Computed values

Formula	Space group	Method	Average volume per atom [Å^3/atom]
triclinic NiSc3O6	P-1	r²SCAN	11.2